Computed values

Compound	Symmetry	Case	Theory	Result
cubic SnPb3Se4	Pm-3m, cubic	-	AM05	highest phonon frequency at q = 0 for the cell used in the calculation 91.87 1/cm
monoclinic Rh3Co4Ru5	C2, monoclinic	-	LAK	magnetic moment per atom 0.7 μ_B/atom
HgS	P63mc	Al substituting for Hg (site 2 of 3), 1 in 18	PBE	cell length a 4.231 angstrom; c lattice constant 20.66 angstrom; average nearest-neighbor distance at the 4-coordinate dopant site 2.319 angstrom; per-atom volume change ΔV/V_0 -0.805 %
tetragonal Nb4N5	I4/m, tetragonal	-	PBE	calculated electronic band gap 0.0 eV
MoSeTe	Pm	Br substituting for Se (site 1 of 4), 1 in 8	r2SCAN+D3(BJ)	substitution energy E_sub -0.4 eV
trigonal GeSiCSn(11-20) surface	P3m1, trigonal	3.7 Å thick film	PBEsol	γ_surf 0.8 J m⁻²
MgZn5O6	Cm	neutral O vacancy (site 5 of 6), 36-atom cell	HSE06@PBE	calculated largest energy gap near the Fermi level 2.836 eV; calculated HOMO-LUMO energy gap ΔE_HL 2.836 eV
orthorhombic HfZrO4	Pmmn, orthorhombic	-	LDA	ΔH_f -3.9 eV per atom
Sc3P2	P4/m	As substituting for P (8-fold site), 6.25% As	PBE	DOS within ~0.4 eV of E_F 0.844 states/eV per atom
cubic Cs3K	Fm-3m, cubic	-	SCAN	DOS within ~0.4 eV of E_F 1.031 states/eV per atom
Pb2ZrTiO6	Amm2	(010) surface, 12.0 Å film	LDA	electron affinity (EA) 3.5 eV
tetragonal ScInN2(110) surface	P4/mmm, tetragonal	9.1 Å thick film	HSEsol	IP 4.4 eV